Computed values

DFT-r2SCAN gives In4GeS3 (I4/mmm) a formation energy of -0.44 eV per atom.